Computed values

the reaction N2H4* + Cl* → NH2NH* + HCl* on Ru(0001)
functional: optB88-vdW//rev-vdW-DF2
remark: not checked against measurements
reaction energy (each species adsorbed separately): 1.24 eV